Ti<sub>5</sub>AuSb<sub>3</sub> (P6<sub>3</sub>/mcm, no. 193); r2SCAN; electrons per atom (filled shells, Sb 5p): 3.8; band centre from the Fermi level (filled shells, Sb 5p): -3.88 eV
Ba<sub>2</sub>Ta<sub>5</sub>O<sub>9</sub> (P4/mmm, no. 123); r2SCAN; electrons per atom (filled shells, Ba 5p): 5.9; band centre from the Fermi level (filled shells, Ba 5p): -14.29 eV; electrons per atom (filled shells, Ta 5d): 3.2; band centre from the Fermi level (filled shells, Ta 5d): -4.40 eV; electrons per atom (filled shells, O 2p): 5.0; band centre from the Fermi level (filled shells, O 2p): -6.47 eV
Y<sub>3</sub>BiO<sub>6</sub> (Cmc2<sub>1</sub>, no. 36); r2SCAN; electrons per atom (filled shells, O 2p): 5.0; band centre from the valence band top (filled shells, O 2p): -2.69 eV
BaLa<sub>5</sub>Ag<sub>6</sub> (Cmmm, no. 65); r2SCAN; electrons per atom (filled shells, Ba 5p): 5.9; band centre from the Fermi level (filled shells, Ba 5p): -14.03 eV; electrons per atom (filled shells, La 5d): 2.3; band centre from the Fermi level (filled shells, La 5d): -1.68 eV; electrons per atom (filled shells, La 4f): 0.1; band centre from the Fermi level (filled shells, La 4f): -1.50 eV
Tl<sub>6</sub>Ge<sub>2</sub>O<sub>7</sub> (P-3, no. 147); r2SCAN; electrons per atom (filled shells, Ge 4p): 1.0; band centre from the valence band top (filled shells, Ge 4p): -4.71 eV; electrons per atom (filled shells, O 2p): 5.0; band centre from the valence band top (filled shells, O 2p): -3.08 eV
Cs<sub>2</sub>SrGeBr<sub>6</sub> (Fm-3m, no. 225); r²SCAN+rVV10; electrons per atom (filled shells, Cs 5p): 6.0; band centre from the valence band top (filled shells, Cs 5p): -7.50 eV; electrons per atom (filled shells, Ge 4s): 2.0; band centre from the valence band top (filled shells, Ge 4s): -5.76 eV; electrons per atom (filled shells, Ge 4p): 1.6; electrons per atom (filled shells, Br 4p): 5.6
Ag<sub>3</sub>Zn<sub>2</sub> (Immm, no. 71); r2SCAN; electrons per atom (filled shells, Ag 4d): 9.9; band centre from the Fermi level (filled shells, Ag 4d): -5.23 eV; electrons per atom (filled shells, Zn 3d): 10; band centre from the Fermi level (filled shells, Zn 3d): -7.81 eV
Y<sub>3</sub>Mg<sub>3</sub>Pd<sub>2</sub>Ga (P-62m, no. 189); r2SCAN; electrons per atom (filled shells, Ga 4p): 3.4; band centre from the Fermi level (filled shells, Ga 4p): -2.17 eV
PbYCuS<sub>3</sub> (Pnma, no. 62); r2SCAN; electrons per atom (filled shells, S 3p): 4.8; band centre from the valence band top (filled shells, S 3p): -2.90 eV
AgAsS3 (Pnma); r²SCAN+rVV10; electrons per atom (filled shells, Ag 4d): 9.8; band centre from the valence band top (filled shells, Ag 4d): -3.49 eV; electrons per atom (filled shells, As 4s): 1.7; band centre from the valence band top (filled shells, As 4s): -11.13 eV; electrons per atom (filled shells, As 4p): 2.8; electrons per atom (filled shells, S 3p): 4.4
MgZrPt<sub>2</sub> (Fm-3m, no. 225); r2SCAN; electrons per atom (filled shells, Zr 4d): 3.1; band centre from the Fermi level (filled shells, Zr 4d): -3.32 eV; electrons per atom (filled shells, Pt 5d): 9.1; band centre from the Fermi level (filled shells, Pt 5d): -3.73 eV
Th<sub>2</sub>BeC<sub>2</sub> (I4/mmm, no. 139); r2SCAN; electrons per atom (filled shells, Th 6d): 2.4; electrons per atom (filled shells, Th 5f): 0.5; band centre from the Fermi level (filled shells, Th 5f): -1.90 eV; electrons per atom (filled shells, C 2p): 3.1; band centre from the Fermi level (filled shells, C 2p): -2.58 eV
TlBa<sub>2</sub>LaO<sub>5</sub> (Cmc2<sub>1</sub>, no. 36); r2SCAN; electrons per atom (filled shells, La 5d): 1.3; band centre from the valence band top (filled shells, La 5d): -1.61 eV; electrons per atom (filled shells, La 4f): 0.3; band centre from the valence band top (filled shells, La 4f): -0.73 eV; electrons per atom (filled shells, O 2p): 5.0; band centre from the valence band top (filled shells, O 2p): -1.21 eV
CuU<sub>3</sub>O<sub>10</sub> (P-1, no. 2); r²SCAN+U; electrons per atom (filled shells, O 2p): 4.5; band centre from the valence band top (filled shells, O 2p): -2.76 eV
Ca<sub>2</sub>Rh<sub>2</sub>GeSi (P4mm, no. 99); r2SCAN; electrons per atom (filled shells, Rh 4d): 8.5; band centre from the Fermi level (filled shells, Rh 4d): -3.22 eV; electrons per atom (filled shells, Ge 4s): 1.5; band centre from the Fermi level (filled shells, Ge 4s): -9.22 eV; electrons per atom (filled shells, Ge 4p): 3.4; band centre from the Fermi level (filled shells, Ge 4p): -3.17 eV
K<sub>3</sub>PaV<sub>2</sub>O<sub>8</sub> (C2/m, no. 12); r2SCAN; electrons per atom (filled shells, V 3d): 3.1; band centre from the valence band top (filled shells, V 3d): -4.43 eV; electrons per atom (filled shells, O 2p): 4.8; band centre from the valence band top (filled shells, O 2p): -4.72 eV
Pd<sub>6</sub>AuSb<sub>2</sub> (C2/m, no. 12); r2SCAN; electrons per atom (filled shells, Pd 4d): 9.4; band centre from the Fermi level (filled shells, Pd 4d): -2.91 eV; electrons per atom (filled shells, Au 5d): 9.7; band centre from the Fermi level (filled shells, Au 5d): -4.31 eV; electrons per atom (filled shells, Sb 5s): 1.6; band centre from the Fermi level (filled shells, Sb 5s): -10.18 eV
LaYCu<sub>4</sub> (Immm, no. 71); r2SCAN; electrons per atom (filled shells, Cu 3d): 9.7; band centre from the Fermi level (filled shells, Cu 3d): -3.24 eV
Sr<sub>2</sub>NiAsN (P4/mmm, no. 123); r2SCAN; electrons per atom (filled shells, N 2p): 4.5; band centre from the Fermi level (filled shells, N 2p): -3.93 eV
CsPdS (C2/m, no. 12); r²SCAN+rVV10; electrons per atom (filled shells, Cs 5p): 6.0; band centre from the Fermi level (filled shells, Cs 5p): -9.35 eV; electrons per atom (filled shells, Pd 4d): 9.2; band centre from the Fermi level (filled shells, Pd 4d): -2.76 eV; electrons per atom (filled shells, S 3p): 4.8; band centre from the Fermi level (filled shells, S 3p): -3.39 eV
Sr<sub>8</sub>Ag<sub>2</sub>Si (Cm, no. 8); r2SCAN; electrons per atom (filled shells, Ag 4d): 9.9; band centre from the Fermi level (filled shells, Ag 4d): -4.92 eV; electrons per atom (filled shells, Si 3p): 4.4; band centre from the Fermi level (filled shells, Si 3p): -1.45 eV
K<sub>3</sub>LaAc<sub>2</sub>S<sub>6</sub> (C2/m, no. 12); r²SCAN+rVV10; electrons per atom (filled shells, Ac 5f): 0.5; band centre from the valence band top (filled shells, Ac 5f): -1.57 eV; electrons per atom (filled shells, S 3p): 4.9; band centre from the valence band top (filled shells, S 3p): -0.83 eV
Hf2Ti5In5 (C2/m); r2SCAN; electrons per atom (filled shells, In 5p): 2.4; band centre from the Fermi level (filled shells, In 5p): -2.80 eV
Sr<sub>2</sub>Cu<sub>4</sub>SnGe<sub>3</sub> (P-4m2, no. 115); r2SCAN; electrons per atom (filled shells, Ge 4s): 1.6; band centre from the Fermi level (filled shells, Ge 4s): -8.47 eV; electrons per atom (filled shells, Ge 4p): 3.5; band centre from the Fermi level (filled shells, Ge 4p): -2.70 eV